[DFT-r2SCAN] hcp Ru (10-12)[1-210] symmetric tilt grain boundary containing Al, replacing the most tightly squeezed ruthenium atom, one solute atom for every 0.69 nm² (remark: this method missed its lab check): segregation energy from a substitutional site in bulk Ru (negative if bound) = -0.59 eV